Simulation summary

[HSE06] LiCrF4 in Cmmm: magnetization M = 0.50 μB/atom